First-principles data

We ran r²SCAN, initial state alone on monoclinic Mg3Al14O24 (magnesium aluminum oxide) (Cm) (element: O) and found that its average O 1s binding energy in the initial-state approximation is 526.49 eV and its maximum O 1s BE difference between sites (initial-state estimate) is 2.16 eV.